CrCoRuSi (space group F-43m) | DFT (r2SCAN) | Fermi-level DOS projected onto Cr 3d orbitals (per eV per Cr atom) 0.89 | Fermi-level DOS projected onto Co 3d orbitals (per eV per Co atom) 0.22 | Fermi-level DOS projected onto Ru 4d orbitals (per eV per Ru atom) 0.62 | Fermi-level DOS projected onto Si 3p orbitals (per eV per Si atom) 0.17
Mg6Ag2Al (space group Immm, orthorhombic) | DFT (r2SCAN) | ratio of absorption cross-section to particle volume for a small sphere suspended in water at wavelengths of 400 to 700 nm 8.0 μm²/μm³ | ratio of absorption cross-section to particle volume for a small sphere suspended in water at wavelengths of 700 to 1350 nm 1.9 μm²/μm³
Rh3ZnAl2 (space group P4/mmm, tetragonal) | DFT (r2SCAN) | average interband ε₂ between 800 and 2500 nm 20
BaSe2O5 (space group C2/c) | r2SCAN+rVV10 | avg. Bader vol. (Ba) 24.2 Å^3 | avg. Bader vol. (Se) 14.3 Å^3 | avg. Bader vol. (O) 15.3 Å^3